Simulation summary

We ran r2SCAN+rVV10 on the Pt2Co(0 0 1) surface [No. 141] (5.7 Å film) (remark: doubtful: it includes the strain energy of another functional's geometry) and found that its specific surface energy is 2.70 J/m².
We ran DFT (r2SCAN) on substitutional In on the Zn site (In_Zn) (site 1 of 3) in Zn11Yb [No. 141] (1 in 22) and found that its substitutional energy is 0.32 eV.
We ran DFT (r2SCAN) on NaCl-type barium polonide and found that its mean atomic volume is 46.7 Å^3/atom.
When the (110) surface of MnCo2Ga3 [P4/mmm] (7.8 Å film) is calculated with DFT (r2SCAN) (remark: doubtful), the net magnetic moment μ is 0.71 μB per atom.
When Br substituting for O (site 4 of 4) in C2HO2 [P21/m] (1 in 16) is calculated with r2SCAN+D3(BJ), the total spin moment per cell is 0.999 Bohr magnetons and the max. atomic spin moment m_s is 0.303 Bohr magnetons.
When a two-dimensional structure of 16H polytype of cadmium(II) iodide [No. 186] (3 layers) is calculated with HLE16, the IP is 8.07 eV.
When the ZrY2As3(1 0 0) surface [No. 139] (8.0 Å film) is calculated with DFT (r2SCAN), the work function φ is 3.65 eV.
We ran HISS on Nb4PbLi11O16 [No. 3] (remark: doubtful) and found that its calculated largest E_g near the Fermi energy is 2.676 eV.
We ran DFT (LDA) on a slab cut parallel to the (001) plane of CoLaGe2 (about 8 Å thick, with Cu for the outermost Co) and found that its DOS near E_F (about ±0.2 eV) is 0.587 states/eV per atom.
We ran PET-OMat-S (machine-learned potential) on CuFe2TiZr2 [No. 139] and found that its mean atomic volume is 15.5 Å^3/atom.
We ran SOGGA on Si substituting for Ga in a sheet of InGaSSe (1 in 9) (remark: doubtful) and found that its work function φ is 4.25 eV.
When the W6Ta5Ti(0 0 1) surface [No. 71] (6.8 Å film) is calculated with hybrid DFT (HSE06) (remark: doubtful: it includes the strain energy of another functional's geometry), the specific surface energy is 3.20 J/m².
When a neutral Ir vacancy defect (Va_Ir) in Ir2WV [No. 123] (32-atom cell) is calculated with rMS-RPBEl, the DOS near E_F (about ±0.4 eV) is 0.763 states/eV per atom.
We ran vdW-DF3-opt1 on substitutional Li on the Mg site (Li_Mg) in PdPt6Mg [No. 225] (1 in 4) (remark: doubtful: it includes the strain energy of another functional's geometry) and found that its substitutional energy is 0.68 eV.
We ran DFT (r2SCAN) on Al4Sc4GaYN10 [No. 5] and found that its mean atomic volume is 10.4 Å^3/atom.
When the Zn2Hg2MgTe5(11-20) surface [No. 160] (6.7 Å film) is calculated with MS0 (remark: doubtful: it includes the strain energy of another functional's geometry), the specific surface energy is 0.25 J/m².
We ran DFT-PBEsol on the Rb2P2MnS6(0 1 0) surface [No. 14] (6.1 Å film) and found that its net magnetic moment μ is 0.45 μB per atom.
When substitutional W on the Ta site (W_Ta) in TaAlMg4O8 [No. 216] (1 in 4) is calculated with DFT (r2SCAN), the lattice parameter a is 8.359 angstrom, the average nearest-neighbor distance at the 4-coordinate dopant site is 1.857 angstrom and the atomic volume change ΔΩ/Ω_0 is -0.083 %.
When substitutional Si on the Ge site (Si_Ge) in Ti3Ge [No. 139] (1 in 9) is calculated with DFT (r2SCAN), the DOS near E_F (about ±0.4 eV) is 1.001 states/eV per atom.
When Sc4In3N7 [R3] is calculated with DFT (r2SCAN), the lattice parameter a is 8.547 angstrom and the c is 7.918 angstrom.
When a neutral O vacancy defect (v_O) (site 3 of 3) in ZrY2MgO6 [No. 14] (40-atom cell, from the pure elements) is calculated with hybrid DFT (HSE06) (remark: doubtful: it includes the strain energy of another functional's geometry), the formation energy is 6.83 eV.
We ran DFT (r2SCAN) on Sn substituting for In in K2TlInO4 [P2/m] (1 in 4) and found that its lattice parameter a is 5.910 angstrom, its b is 3.377 angstrom, its c is 6.434 angstrom, its average nearest-neighbor distance at the 6-coordinate dopant site is 2.133 angstrom and its atomic volume change ΔΩ/Ω_0 is 1.184 %.
We ran hybrid DFT (HSE06) on the Pd3PtMg2(0 1 0) surface [No. 65] (18.2 Å film) and found that its DOS near E_F (about ±0.2 eV) is 0.296 states/eV per atom.
When Hf9Se2S16 [No. 160] (far pair) is calculated with PET-OMat-S (machine-learned potential) (remark: doubtful: it includes the strain energy of another functional's geometry), the energy change ΔE on forming the pair from isolated defects is -0.002 eV.
When Ag5ZrSc4 [No. 123] is calculated with PET-OMat-S (machine-learned potential), the elastic tensor component C44 is 43.08 GPa, the VRH Poisson's ratio is 0.367, the longitudinal acoustic velocity (polycrystalline average) is 4.152 km s⁻¹, the polycrystalline transverse sound velocity is 1.904 km s⁻¹ and the θ_D from the mean sound velocity is 234.1 K.
When ZnHgPb8Se8Te2 [Amm2] is calculated with DFT-PBEsol, the ΔH_f is -0.39 eV per atom.
We ran SG4 on substitutional Bi on the Te site (Bi_Te) in ordered GaTe0.25S0.75 [No. 156] (1 in 4) (remark: doubtful: it includes the strain energy of another functional's geometry) and found that its substitutional energy is 0.69 eV.
When the (100) surface of HfPt8 [I4/mmm] (16.8 Å film) is calculated with hybrid DFT (HSE06), the work function φ is 5.14 eV.
We ran MS0 on the AlAu2Ti(1 1 0) surface [No. 123] (4.3 Å film) and found that its max. atomic spin moment m_s is 1.046 Bohr magnetons.
When the α-neodymium metaborate(1 0 0) surface (7.9 Å film) is calculated with DFT-PBEsol, the average nearest-neighbour interatomic distance is 1.443 angstrom, the film thickness measured between the outermost atomic centers is 7.143 angstrom and the min. internuclear distance is 1.249 angstrom.
We ran DFT-PBEsol on the FeV11(0 0 1) surface [No. 71] (18.6 Å film) and found that its DOS near E_F (about ±0.2 eV) is 1.321 states/eV per atom.
When the (11-20) surface of CsAcS2 [R-3m] (6.6 Å film) is calculated with hybrid DFT (HSE06), the specific surface energy is 0.63 J/m².